Calculated properties

ωB97M-V//ωB97X-D3(BJ) run on gas-phase dissociative electron attachment e⁻ + SbCl2(OSiMe3) → SbCl(OSiMe3)⁻ + Cl (remark: not checked against measurements) finished: thermochemical threshold energy at 0 K = 1.96 eV
B2GP-PLYP-D3(BJ)//ωB97X-D3(BJ) run on gas-phase dissociative electron capture by [LaCl₃(py)] producing [LaCl₃]⁻ and neutral pyridine, py: pyridine (remark: not checked against measurements) finished: thermochemical threshold energy at 0 K = 0.05 eV
CCSD(T)//ωB97X-D3(BJ) run on the gas-phase dissociative electron attachment e⁻ + HfCl3(O2CH) → HfCl2(O2CH) + Cl⁻ (remark: not checked against measurements) finished: thermochemical threshold energy at 0 K = 1.66 eV
B2GP-PLYP-D3(BJ)//ωB97X-D3(BJ) run on gas-phase dissociative ionization e⁻ + IrCp(CO)(thf) → IrCp(thf) + CO⁺ + 2 e⁻, thf: tetrahydrofuran (remark: not checked against measurements; a ground state's spin is unsure) finished: thermochemical threshold energy at 0 K = 17.20 eV
PBE0-D3(BJ)//ωB97X-D3(BJ) run on gas-phase dissociative electron attachment e⁻ + BMe3(OMe2) → BMe2(OMe2) + CH3⁻ (remark: not checked against measurements) finished: thermochemical threshold energy at 0 K = 4.12 eV
ωB97M-V//ωB97X-D3(BJ) run on the gas-phase ion-pair formation e⁻ + TiCl3(Me-amd) → TiCl2(Me-amd)⁺ + Cl⁻ + e⁻, Me-amd: N,N'-dimethylacetamidinato (remark: not checked against measurements) finished: thermochemical threshold energy at 0 K = 6.59 eV
r2SCAN-D4//ωB97X-D3(BJ) run on reaction Mn(CF₃)(CO)₄(g) + e⁻ → Mn(CO)₄⁻(g) + CF₃(g) (remark: not checked against measurements; the double hybrid and the other functionals disagree) finished: thermochemical threshold energy at 0 K = 0.08 eV
ωB97M-V//ωB97X-D3(BJ) run on gas-phase dissociative ionization e⁻ + Sc(NH2)(NEtMe)2 → Sc(NEtMe)2 + NH2⁺ + 2 e⁻ (remark: not checked against measurements) finished: thermochemical threshold energy at 0 K = 15.49 eV